r²SCAN, of the electrons alone gives rhombohedral MgCN₂ (space group R3̄m) an optical refractive index of 1.791 and a double refraction of 0.505.
r²SCAN, of the electrons alone, at long wavelengths predicts that monoclinic Li₂CaMgCl₆ (space group C2/c) has an optical refractive index of 1.612 and a double refraction of 0.025.
r²SCAN, of the electrons alone predicts that rhombohedral Li₂GeTeO₆ (space group R3) has an optical refractive index of 1.822 and a double refraction of 0.189.
r²SCAN, of the electrons alone, at long wavelengths predicts that rhombohedral AgSbP₂S₆ (space group R3̄) has an optical refractive index of 2.619 and a double refraction of 0.829.
r²SCAN, of the electrons alone, at long wavelengths gives hexagonal LaB₂N₃ (space group P6₃/mcm) an optical refractive index of 2.351 and a double refraction of 0.143.
r²SCAN, of the electrons alone, at long wavelengths gives tetragonal BaCaLu₂F₁₀ (space group I4/mmm) an optical refractive index of 1.564 and a double refraction of 0.010.
r²SCAN, of the electrons alone predicts that tetragonal Ag₂PbBr₄ (space group P4/mmm) has an optical refractive index of 2.364 and a double refraction of 0.128.
r²SCAN, of the electrons alone, at long wavelengths predicts that Sc3Al2C2O2N (space group R-3m) has an optical refractive index of 2.855 and a double refraction of 0.426.
Experimentally, MgS (B1, Fm-3m) has a refractive index of 2.271 (at 589 nm). r²SCAN, of the electrons alone, at long wavelengths predicts that zinc-blende MgS has an optical refractive index of 1.939 and a double refraction of 0.000.
PBEsol, of the electrons alone, at long wavelengths predicts that beta-SrCN₂ has an optical refractive index of 1.803 and a double refraction of 0.455.
As measured, MgGeO3 (phase not stated) has a refractive index of 1.741 (at 589 nm, least principal value). r²SCAN, of the electrons alone, at long wavelengths predicts that orthorhombic perovskite MgGeO₃ has an optical refractive index of 1.927 and a double refraction of 0.020.
r²SCAN, of the electrons alone, at long wavelengths predicts that n = 3 Ruddlesden-Popper Ca₄Ti₃O₁₀ has an optical refractive index of 2.254 and a double refraction of 0.036.
r²SCAN, of the electrons alone, at long wavelengths gives orthorhombic LiAgBr₂ (space group Pmn2₁) an optical refractive index of 1.806 and a double refraction of 0.010.
r²SCAN, of the electrons alone, at long wavelengths predicts that monoclinic Ca₂AlAsO₆ (space group P2₁/c) has an optical refractive index of 1.924 and a double refraction of 0.009.
r²SCAN, of the electrons alone, at long wavelengths predicts that orthorhombic Sm₃NbO₇ (space group Amm2) has an optical refractive index of 2.130 and a double refraction of 0.032.
r²SCAN, of the electrons alone, at long wavelengths predicts that orthorhombic ThSe₂ (space group Amm2) has an optical refractive index of 3.155 and a double refraction of 0.018.
PBEsol, of the electrons alone, at long wavelengths predicts that Na3BO3 (space group Cmc21) has an optical refractive index of 1.583 and a double refraction of 0.081.
r²SCAN, of the electrons alone, at long wavelengths gives rhombohedral Ba₃V₂O₈ (space group R3̄m) an optical refractive index of 1.918 and a double refraction of 0.011.
r²SCAN, of the electrons alone, at long wavelengths predicts that orthorhombic Tl₂GeI₄ (space group P2₁2₁2) has an optical refractive index of 2.466 and a double refraction of 0.052.
r²SCAN, of the electrons alone, at long wavelengths gives rhombohedral CsLaW₂O₈ (space group R3̄) an optical refractive index of 1.716 and a double refraction of 0.053.
r²SCAN, of the electrons alone, at long wavelengths predicts that PaReO6 (space group R-3) has an optical refractive index of 2.440 and a double refraction of 0.067.
Experimentally, KBrO3 (R3m) has a refractive index of 1.54 (rhombohedral, single crystal, at 589 nm, along c). r²SCAN, of the electrons alone, at long wavelengths predicts that rhombohedral KBrO₃ (space group R3m) has an optical refractive index of 1.660 and a double refraction of 0.132.
r²SCAN, of the electrons alone gives orthorhombic KZnScTe₃ (space group Cmcm) an optical refractive index of 2.675 and a double refraction of 0.639.
r²SCAN, of the electrons alone, at long wavelengths predicts that tetragonal Cs₃BiBr₆ (space group P4₂/m) has an optical refractive index of 1.807 and a double refraction of 0.003.
r²SCAN, of the electrons alone, at long wavelengths gives SrCaZr2O6 (space group Pmn21) an optical refractive index of 2.064 and a double refraction of 0.012.
r²SCAN, of the electrons alone, at long wavelengths gives rhombohedral CaSnF₆ (space group R3̄) an optical refractive index of 1.386 and a double refraction of 0.005.
r²SCAN, of the electrons alone, at long wavelengths gives trigonal TbSiBO₅ (space group P3₁) an optical refractive index of 1.794 and a double refraction of 0.023.
r²SCAN, of the electrons alone, at long wavelengths gives Cs2NaInF6 (space group Fm-3m) an optical refractive index of 1.505 and a double refraction of 0.000.
r²SCAN, of the electrons alone, at long wavelengths gives rhombohedral NaSr₃SbO₆ (space group R3̄c) an optical refractive index of 1.839 and a double refraction of 0.031.
r²SCAN, of the electrons alone, at long wavelengths predicts that trigonal LaThTaO₆ (space group P321) has an optical refractive index of 2.075 and a double refraction of 0.001.
r²SCAN, of the electrons alone, at long wavelengths gives tetragonal Mg₆SbPN₂ (space group I4̄2m) an optical refractive index of 2.979 and a double refraction of 0.008.
r²SCAN, of the electrons alone, at long wavelengths gives trigonal Ac₂GeF₂ (space group P3̄m1) an optical refractive index of 2.911 and a double refraction of 0.718.